{"formula": "Cu₂Li₅Ni₃O₁₀", "sg": "P-1", "xc": "r2SCAN meta-GGA", "density [g/cm³]": 4.94, "energy above competing phases [meV/atom]": 52, "cohesive energy [eV/atom]": 4.32}
{"formula": "ErSi", "sg": "Cmcm", "xc": "optB86b-vdW", "density [g/cm³]": 7.84, "energy above competing phases [meV/atom]": -68, "states at Fermi level [per eV per atom]": 0.49, "measured": "density = 7.852 g/cm³ (TlI type, X-ray)"}
{"formula": "AlCMn₂", "sg": "P6₃/mmc", "xc": "r2SCAN meta-GGA", "density [g/cm³]": 5.47, "energy above competing phases [meV/atom]": -6, "cohesive energy [eV/atom]": 4.62, "states at Fermi level [per eV per atom]": 0.33}
{"formula": "As₄Se₅", "sg": "P2₁", "xc": "r2SCAN+rVV10", "density [g/cm³]": 4.53, "energy above competing phases [meV/atom]": 50, "cohesive energy [eV/atom]": 2.94}
{"formula": "MnNi₃Sc₂", "sg": "P6₃/mmc", "xc": "r2SCAN meta-GGA", "density [g/cm³]": 6.26, "energy above competing phases [meV/atom]": -12, "cohesive energy [eV/atom]": 4.64, "states at Fermi level [per eV per atom]": 0.53}
{"formula": "KLi₃Te₂", "sg": "C2/m", "xc": "r2SCAN meta-GGA", "density [g/cm³]": 3.14, "energy above competing phases [meV/atom]": 56, "cohesive energy [eV/atom]": 2.86}
{"formula": "Co₆FeMn", "sg": "Amm2", "xc": "r2SCAN meta-GGA", "density [g/cm³]": 8.49, "energy above competing phases [meV/atom]": 10, "cohesive energy [eV/atom]": 4.62, "states at Fermi level [per eV per atom]": 0.70}
{"formula": "Na₂P₄Sr₃", "sg": "P2₁/c", "xc": "r2SCAN+rVV10", "density [g/cm³]": 3.25, "energy above competing phases [meV/atom]": -13, "cohesive energy [eV/atom]": 3.50}